{"formula": "BaLi2Te2", "sg": "I4/mmm, #139", "xc": "diffusion Monte Carlo on cohesion (with LDA's fixed nodes)", "DMC cohesive energy [eV/atom]": 3.59}
{"formula": "RbOH", "sg": "Cmc21, #36", "xc": "diffusion Monte Carlo on cohesion (with LDA's fixed nodes)", "DMC cohesive energy [eV/atom]": 3.40}
{"formula": "BaKPS4", "sg": "Pnma, #62", "xc": "diffusion Monte Carlo on cohesion (with LDA's fixed nodes)", "DMC cohesive energy [eV/atom]": 3.95}
{"formula": "C2N2", "sg": "Pbca, #61", "xc": "diffusion Monte Carlo on cohesion (with LDA's fixed nodes)", "DMC cohesive energy [eV/atom]": 5.50}
{"formula": "ilmenite NaSbO3", "xc": "diffusion Monte Carlo on cohesion (with LDA's fixed nodes)", "DMC cohesive energy [eV/atom]": 4.29}
{"formula": "Ca2C3", "sg": "C2/m", "xc": "diffusion Monte Carlo on cohesion (with LDA's fixed nodes)", "DMC cohesive energy [eV/atom]": 5.51}
{"formula": "ordered MgTe0.25Se0.75", "sg": "R3m, #160", "xc": "diffusion Monte Carlo on cohesion (with LDA's fixed nodes)", "DMC cohesive energy [eV/atom]": 3.46}
{"formula": "SiSe", "sg": "Cmc21, #36", "xc": "diffusion Monte Carlo on cohesion (with LDA's fixed nodes)", "DMC cohesive energy [eV/atom]": 4.00}
{"formula": "w-AlN", "xc": "diffusion Monte Carlo on cohesion (with LDA's fixed nodes)", "DMC cohesive energy [eV/atom]": 5.83, "experiment": "cohesive energy = 263.6 kcal/mol"}
{"formula": "Sc2OSe2", "sg": "Pnma, #62", "xc": "diffusion Monte Carlo on cohesion (with LDA's fixed nodes)", "DMC cohesive energy [eV/atom]": 5.61}
{"formula": "AlSi2P", "sg": "I-42d, #122", "xc": "diffusion Monte Carlo on cohesion (with LDA's fixed nodes)", "DMC cohesive energy [eV/atom]": 4.04}
{"formula": "Rb3AsS4", "sg": "I-43m, #217", "xc": "diffusion Monte Carlo on cohesion (with LDA's fixed nodes)", "DMC cohesive energy [eV/atom]": 3.17}
{"formula": "MgSr2BaSi2O8", "sg": "P-3m1, #164", "xc": "diffusion Monte Carlo on cohesion (with LDA's fixed nodes)", "DMC cohesive energy [eV/atom]": 6.04}
{"formula": "Mg3TeSe2", "sg": "Cc, #9", "xc": "diffusion Monte Carlo on cohesion (with LDA's fixed nodes)", "DMC cohesive energy [eV/atom]": 3.43}
{"formula": "Na2Sb4O7", "sg": "C2/c, #15", "xc": "diffusion Monte Carlo on cohesion (with LDA's fixed nodes)", "DMC cohesive energy [eV/atom]": 4.05}
{"formula": "Mg2Al2Se4S", "sg": "P-3m1", "xc": "diffusion Monte Carlo on cohesion (with LDA's fixed nodes)", "DMC cohesive energy [eV/atom]": 3.96}